Computed values

DD-PBE0 on HSE06 geometries gives the (Sc(Zr)–Sc(Zr)) defect complex in baddeleyite (ZrO2) (charge -1, spin 1/2, about C1 symmetry, nucleus: O with 2 Zr at 2.02 to 2.13 Å and 1 Sc at 2.06 Å, 2.79 Å from the atom with the most spin) (remark: this charge is never the stable one) a ¹⁷O isotropic hyperfine coupling constant of -4.78 MHz, a uniaxial hyperfine constant b of the oxygen-17 nucleus (A∥ = a + 2b) of -4.85 MHz, a ¹⁷O quadrupole coupling constant of 0.58 MHz and a N↑ − N↓ in the atom's Voronoi cell of 0.027 electrons.

r²SCAN on HSE06 geometries predicts that the (Vac(O)–Si(Hf)) defect complex in ferroelectric orthorhombic HfO2 (charge -3, spin 1/2, on the O site with 3 Hf at a mean 2.10 Å, about C1 symmetry, nucleus: O with 3 Hf at 2.06 to 2.11 Å, 2.93 Å from the atom with the most spin) (remark: the electron may be partly the host's own; in a test radical the isotropic part was over 25% off the all-electron value) has a ¹⁷O isotropic hyperfine coupling constant of -18.0 MHz and a uniaxial hyperfine constant b of the oxygen-17 nucleus (A∥ = a + 2b) of -1.52 MHz.

r²SCAN on HSE06 geometries predicts that the (Vac(O)–F(O)) defect complex in theta-Al2O3 (charge 0, spin 1/2, on the O site with 3 Al at a mean 1.83 Å and the O site with 3 Al at a mean 1.79 Å, about C1 symmetry, nucleus: O with 3 Al at 1.78 to 1.84 Å, 3.39 Å from the atom with the most spin) (remark: in a test radical the isotropic part was over 25% off the all-electron value) has a ¹⁷O isotropic hyperfine coupling constant of -46.3 MHz and a uniaxial hyperfine constant b of the oxygen-17 nucleus (A∥ = a + 2b) of -4.14 MHz.